Crystal; System; Theory; Remark; Result
intermediate in the aqueous cleavage of the W-N bond of WO2(OH)-NHWO2OH (a cluster model of the oxidised surface of a nitride of W) by F⁻; "3 further explicit waters, etchant at 1 mol/L, a path on which the metal first binds the new group; at this point: with the bond whole and a new group other than water on the metal"; ωB97M-V/SMD//B3LYP-D4; -; "bond order (Wiberg) of the W–N linkage to the departing fragment 0.55; IAO partial charge of the central W 2.07 e; partial charge on the leaving nitrogen from intrinsic atomic orbital analysis -0.97 e; Wiberg bond order of the new W–F bond 0.44"
amorphous In-Ga oxide (In:Ga = 1:2); "O atom (bonded to 3 Ga; 2.66 Å from the defect) at an O vacancy holding one H (charge +1; as H on metal; the missing O was bonded to 3 Ga; nearest metals Ga at 1.9 Å, Ga at 1.9 Å, Ga at 2.6 Å, In at 3.2 Å and Ga at 3.3 Å)"; LAK on r2SCAN geometries; "such values missed their lab check; a learned potential made the glass"; ¹⁷O QCC (C_Q) 4.08 MHz
reconstructed F-terminated amorphous SiO2; one impact of a neutral 5 eV O atom, at the instant of maximum force on the projectile, normal incidence onto a 0 K slab, aimed 0.1 Å from the highest Si, flight line 0.89 Å from F (0.8 Å above the top) and 0.10 Å from Si (0.4 Å below the top); RPBE on r2SCAN geometries; "not checked against measurements; one trajectory, not a mean; a learned potential made the glass"; potential energy with respect to the substrate at rest and the projectile at infinite separation 1.80 eV
clean β-Ga2O3(010) surface; reaction Ga* + Hdmae(g) → Ga(dmae)* + H* (on O) (dmae = 2-dimethylaminoethoxide) at a top Ga atom (originally bonded to 3 O), surface area of 1.37 nm² per cell; HSE06-D3(BJ)//r2SCAN+rVV10; "not checked against measurements; the surface is metastable, as it has a lower form"; ΔE_uptake of the ligand -4.16 eV
the reaction Al(CH3)3* → Al(CH3)2* + CH3* on Al-terminated θ-CuAl2(001) precovered with 3.8 (Cp) per nm²; 1.83 nm² cell; r2SCAN+rVV10//rev-vdW-DF2; "the same calculation in rev-vdW-DF2 missed its lab check on clean surfaces' barriers; the barrier may be far too high, as the path may not begin at the reactant's lowest pose; the surface itself rearranges; the layer rearranges into a higher form than its reference, and a lower one may exist; the search may have missed a lower arrangement of the layer; it binds differently on the clean surface; the clean surface's cell may differ in width"; TS energy shift, covered minus clean surface, gas-referenced 1.65 eV
monoclinic hafnium oxide; defect pair of Ti incorporated on the Hf sublattice and Mg incorporated on the Hf sublattice, spin-polarized, total moment 0 μB at charge state -2 and 1 μB at charge state -3; r²SCAN; "the pair isn't bound at some charges; this method missed its lab check"; "(3-/2-) charge transition level above the VBM 3.91 eV; (3-/2-) charge transition level below the CBM 0.67 eV"
monoclinic zirconia; Sn incorporated on the Zr sublattice, spin-polarized, total moment 0 μB at charge state 0 and 1 μB at charge state -1; HISS; "one charge is never the lowest (negative U); the host also self-traps holes; such values missed their lab check"; FWHM at 0 K of the luminescence from hole capture by a centre of charge -1 0.66 eV
short-circuited WSi2/o-HfO2/WSi2 heterostructure (polar Pca2_1 phase, Si-terminated electrodes, all layers (001)-oriented); 8 cation planes thick, tetragonal WSi2 strained to fit the film, abrupt single-domain model, polarization counted from cubic fluorite, polarized from bottom to top, with one O moved from the film's outermost layer into the electrode at the top interface, one per 52 Å², neutral cell, planes counted from the interface that the polarization points away from; r2SCAN+rVV10; not checked against measurements; "PDOS of cation plane 7 at the Fermi level 0.0049 per eV per cation; PDOS of cation plane 8 at the Fermi level 0.068 per eV per cation"
thermal atomic layer deposition of nickel on Ni(111) from allyl(cyclopentadienyl)nickel, then O2, then NH3; doses: 10 Pa for 2 s then 100 Pa for 10 s then 100 Pa for 10 s, with 5 s purges; a mean-field microkinetic model on RPBE//rev-vdW-DF2 (worse than guessing on published processes); "this model missed its lab check; the model has no sink for the precursor's carbon, so any that stays limits growth; saturation is unsure, as dense layers rebuild the surface; no growth of Ni; that may be false, as this functional puts deposition too far uphill"; "net growth per cycle (GPC) of Ni at 300 °C 0.00 atoms/nm²; net growth per cycle (GPC) of Ni at 400 °C 0.00 atoms/nm²"
fluorinated bixbyite Y2O3(111) with 3.1 F/nm²; ligand transfer F* + Al(CH3)3 → CH3* + AlF(CH3)2, which hands CH3 to a top Y atom (originally bonded to 3 O and 3 F), surface area of 1.94 nm² per cell; r2SCAN+rVV10; the reagent may bind far more strongly at the surface's O; zero-point energy contribution to the adsorption energy prior to reaction 0.02 eV
formation of the loosely bound complex HfCl2(NH3)⁻ and a free Cl atom by DEA to HfCl3(NH3) in the gas phase; -; CCSD(T)//ωB97X-D3(BJ); not checked against measurements; reaction threshold energy from thermochemistry at 0 K 4.58 eV
N2O* decomposition to NO* + N* over Ir(111) in the presence of coadsorbed ethylcyclopentadienyl (EtCp) at 1.9 nm⁻²; in-plane cell area 1.61 nm²; RPBE//rev-vdW-DF2; the layer rearranges into a lower form than its reference; reverse barrier referenced to the products adsorbed separately 1.54 eV